{"formula": "Ba₂LaTaO₆", "sg": "R3̄, No. 148", "case": "+3% (0001) biaxial strain", "xc": "PW91", "me* [m_0]": 0.76}
{"formula": "Ge₄SSe₃", "sg": "Cc, No. 9", "xc": "rev-vdW-DF2", "me* [m_0]": 0.25}
{"formula": "SnO", "case": "sheet, +2.4% uniaxial strain along a shortest lattice vector", "xc": "r2SCAN meta-GGA", "me* [m_0]": 0.98}
{"formula": "Ge2SSe", "sg": "Pmn21", "xc": "rVV10", "remark": "doubtful", "me* [m_0]": 0.33}
{"formula": "BaSrZr2O6", "sg": "Fm-3m", "case": "on the lattice of BaSrTi2O6", "xc": "r2SCAN meta-GGA", "me* [m_0]": 0.45}
{"formula": "SnBiSbTe₄", "case": "sheet, under an in-plane biaxial strain of +3%", "xc": "WC", "me* [m_0]": 0.10}
{"formula": "Ba₂ZrSnO₆", "sg": "P4/mmm, No. 123", "xc": "r2SCAN meta-GGA", "me* [m_0]": 0.33}
{"formula": "Ti₃SiO₈", "sg": "P2/m, No. 10", "case": "-1.2% (001) biaxial strain", "xc": "GFN1-xTB (tight binding)", "me* [m_0]": 1.53}
{"formula": "AuAlCl₄", "sg": "C2/m, No. 12", "case": "under an applied pressure of 3 GPa", "xc": "PBE+D3(BJ)", "me* [m_0]": 0.44}
{"formula": "Ga₃P₂As", "sg": "P3m1, No. 156", "case": "+1.6% (0001) biaxial strain", "xc": "LDA+SOC", "me* [m_0]": 0.17}
{"formula": "WSSe", "case": "sheet, -1% biaxial strain in its plane", "xc": "GFN1-xTB (tight binding)", "remark": "doubtful", "me* [m_0]": 0.75}
{"formula": "K₂TaNbO₆", "sg": "Fm3̄m, No. 225", "xc": "DFT-LDA", "me* [m_0]": 0.38}
{"formula": "Hf₃Si₃N₈", "sg": "R3, No. 146", "xc": "r2SCAN+rVV10", "me* [m_0]": 1.06}
{"formula": "KLaZr₂O₆", "sg": "P4/mmm, No. 123", "xc": "SCAN", "me* [m_0]": 0.58}
{"formula": "GeSiO₄", "sg": "I4̄, No. 82", "xc": "DFT (PBEsol)", "me* [m_0]": 0.55}
{"formula": "wolframite-type MgWO4", "sg": "P2/c", "case": "-1% biaxial strain in the (010) plane", "xc": "DFT (PBEsol)", "me* [m_0]": 2.02}
{"formula": "SnSi5C6", "sg": "P3m1", "xc": "DFT (PBEsol)", "me* [m_0]": 0.41}
{"formula": "Pb₂TeO₅", "sg": "C2/m, No. 12", "xc": "DFT (PBEsol)", "me* [m_0]": 0.64}
{"formula": "rock-salt LiCl", "sg": "Fm-3m", "xc": "RPBE", "me* [m_0]": 0.48}
{"formula": "BiSbTe3", "case": "sheet, +3% biaxial strain in its plane", "xc": "DFT (PBEsol)", "me* [m_0]": 0.08}
{"formula": "CuGaO₂", "sg": "R3̄m, No. 166", "case": "at the lattice parameters of CuAlO₂", "xc": "DFT (PBEsol)", "me* [m_0]": 0.51}
{"formula": "ZnCdV₂O₇", "sg": "C2/m, No. 12", "case": "ordered C2 structure with 67% unlike-atom pairs", "xc": "DFT (PBE)", "me* [m_0]": 1.87}
{"formula": "ScLu2AlO6", "sg": "P-6m2", "xc": "DFT (PBEsol)", "me* [m_0]": 0.87}
{"formula": "La₂YLuO₆", "sg": "P3m1, No. 156", "xc": "DFT (PBEsol)", "me* [m_0]": 1.03}
{"formula": "GaAl₃N₄", "sg": "P4̄3m, No. 215", "xc": "r2SCAN meta-GGA", "me* [m_0]": 0.45}
{"formula": "HfZrO4", "sg": "R-3m", "xc": "DFT (PBE)", "me* [m_0]": 0.91}
{"formula": "Na₂TaNbO₆", "sg": "R3, No. 146", "case": "+2% (0001) biaxial strain", "xc": "DFT (PBE)", "me* [m_0]": 0.75}
{"formula": "Ba3Hf2SnO9", "sg": "Pmmm", "case": "on the lattice of Ba3Ti2SnO9", "xc": "vdW-DF2", "me* [m_0]": 0.43}
{"formula": "SnWO5", "sg": "I4mm", "xc": "DFT (PBE)", "remark": "doubtful", "me* [m_0]": 1.40}
{"formula": "KZnF₃ fluoroperovskite", "xc": "WC", "me* [m_0]": 0.44}
{"formula": "ZrSn₂S₃Se₃", "sg": "Cm, No. 8", "xc": "GLLB-SC", "me* [m_0]": 0.79}
{"formula": "Sr₂TiSnO₆", "sg": "Pmm2, No. 25", "case": "under an applied pressure of 5 GPa", "xc": "DFT-LDA", "remark": "doubtful", "me* [m_0]": 0.83}